DFT results

Ti3WAl8 (Amm2) by SCAN -> average DOS within approximately ±0.4 eV of the Fermi level 0.484 states/eV per atom
ZrTaN2 (P-6m2) by revPBE -> average DOS within approximately ±0.2 eV of the Fermi level 0.465 states/eV per atom, average Fermi velocity 6.075 10⁵ m/s